Computed values

With HSE06+D3(BJ), we obtain for γ-indium monoselenide (space group #160) a computed smallest direct gap of 1.152 eV. Measurements on it find a smallest direct gap of 1.35 eV (rhombohedral). Calculations on Rb3K2I5 (space group Immm) with HSEsol yield a computed smallest direct gap of 4.047 eV. Calculations on AcN4VZn2 (space group #121) with MN15 yield a computed smallest direct gap of 4.445 eV. With HSE06, we obtain for Al3As2N (space group #119) (+0.75% strain applied along the [110] axis) a computed smallest direct gap of 1.018 eV. Calculations on RbCdTlCl6 (space group P312) (on the lattice of CsCdTlCl6) with evGW@r2SCAN yield a computed smallest direct gap of 5.816 eV. With HISS, we obtain for Hg2MgSe4Zn (space group #160) a computed smallest direct gap of 1.310 eV, a hole mass (harmonic mean over directions) of 0.243 m_e, a shear modulus (Hill average) of 19.65 GPa, a Young's modulus (Hill average) of 52.82 GPa, an elastic constant C11 of 87.35 GPa and an elastic constant C12 of 42.74 GPa. Calculations on ordered MoS1.5Te0.5 (space group #6) with HISS+SOC yield a computed smallest direct gap of 1.741 eV. Calculations on Mg4S4SeTeZn2 (space group #8) (shear strain of +1.5% between the [001] and [010] directions) with r²SCAN yield a computed smallest direct gap of 3.130 eV. Calculations on tetragonal lanthanum vanadate with DD-r2SCANH+SOC yield a computed smallest direct gap of 5.711 eV. With HSE06, we obtain for Cd3S2Te2Zn (space group #156) (pressure: 4.5 GPa) a computed smallest direct gap of 1.033 eV. With HSE06, we obtain for CuAu-ordered InGaSb2 (space group P-4m2) a computed smallest direct gap of 0.324 eV. Experiment gives Ga0.5In0.5Sb (alloy, F-43m) a band gap of 0.34 eV. With HSE06, we obtain for Pb5SSe2Te2 (space group #160) a computed smallest direct gap of 0.970 eV and a hole mass (harmonic mean over directions) of 0.136 m_e. Calculations on AsB4PSb2 (space group #25) with B3PW91 yield a computed smallest direct gap of 1.431 eV. With HSE06, we obtain for HfHgSe2 (space group #156) (using the HfHgS2 cell parameters) a computed smallest direct gap of 0.643 eV. With r2SCAN+SOC, we obtain for Rb2SiF2Cl4 (space group C2/m) a computed smallest direct gap of 5.079 eV. With EV93, we obtain for ordered Sr0.5Ca0.5S (space group #123) (+1.5% biaxial strain parallel to (001)) a computed smallest direct gap of 2.984 eV. With LDA, we obtain for ordered Hf0.5Zr0.5O2 (space group #115) (pressure: 10 GPa) a computed smallest direct gap of 4.365 eV. With PBEsol, we obtain for Rb2HfBr6 (space group Fm-3m) (on the lattice of Rb2HfCl6) a computed smallest direct gap of 2.805 eV. With GW (G0W0 from PBEsol), we obtain for tin sesquioxide (Sn2O3) (space group #12) a computed smallest direct gap of 2.969 eV. Calculations on Ge2Pb2STe3 (space group #160) (+3.6% biaxial strain parallel to (0001)) with HSE06 yield a computed smallest direct gap of 1.153 eV, an energy relative to the unstrained cell of 16.91 meV/atom and a mean in-plane stress, positive in tension of 2.497 GPa. With mBEEF, we obtain for BaNiO3 (space group P63mc) a computed smallest direct gap of 1.973 eV. Calculations on As2B5P3 (space group #160) with optB86b-vdW yield a computed smallest direct gap of 2.663 eV. Calculations on rubidium hexafluorobromate(V) (RbBrF6) (space group #166) (+3% biaxial strain in (10-10), no Poisson relaxation) with TPSSh yield a computed smallest direct gap of 5.028 eV. Calculations on ClHfS2Tl (space group #11) (-3% strain applied along the [010] axis) with HSE06 yield a computed smallest direct gap of 2.155 eV.